Calculated properties

We ran r2SCAN on Cu-doped ZnSe (F-43m, 6.9×10²⁰ cm⁻³, 3.12% of Zn sites substituted) (neutral impurities periodically arranged on sites of -43m symmetry, cell dimensions from r2SCAN for the undoped crystal) (remark: not checked against measurements) and found that its average distance from Cu to its nearest neighbors is 2.416 angstrom, its off-centre displacement of copper is 0.00 angstrom, its magnetic moment per dopant atom is 0.83 Bohr magnetons and its average first-nearest-neighbor (1NN) distance at the host site prior to substitution is 2.454 angstrom.